Calculated properties

At the GGA-PBE level, trigonal NbTa2O6 in P-3m1, #164 (under biaxial strain of +2.4% in the (0001) plane) shows a minimum optical phonon frequency ω_min at the Γ point (imaginary modes negative) of -124.5 cm⁻¹.

According to optB88-vdW, hexagonal TaSnS4 in P-6m2, #187 has a minimum optical phonon frequency ω_min at the Γ point (imaginary modes negative) of -57.31 cm⁻¹.

According to GGA-PBEsol, a 2D sheet of Ca2CuO2Br2 (biaxial strain ε_∥ = +1.6%) has a minimum optical phonon frequency ω_min at the Γ point (imaginary modes negative) of 53.11 cm⁻¹.

At the MACE-MPA-0 (machine-learned potential) level, monoclinic Pb2SSe in C2/m, #12 shows a minimum optical phonon frequency ω_min at the Γ point (imaginary modes negative) of 16.58 cm⁻¹.

At the PET-MAD-S 1.6 (machine-learned potential) level, rhombohedral SbWAs3 in R-3c, #167 shows a minimum optical phonon frequency ω_min at the Γ point (imaginary modes negative) of -81.15 cm⁻¹.

According to PET-MAD-S 1.6 (machine-learned potential), wurtzite AlN in P63mc has a minimum optical phonon frequency ω_min at the Γ point (imaginary modes negative) of 248.5 cm⁻¹.

At the GGA-PBEsol level, hexagonal La2O3 in P-3m1 shows a minimum optical phonon frequency ω_min at the Γ point (imaginary modes negative) of 104.0 cm⁻¹ and a mean electronic dielectric constant ε_∞ of 4.868. As measured, it has an electronic permittivity of 4 (from refractive index squared).

According to PET-OMat-S (machine-learned potential), cubic TiMoPt4 in F-43m, #216 has a minimum optical phonon frequency ω_min at the Γ point (imaginary modes negative) of -85.03 cm⁻¹.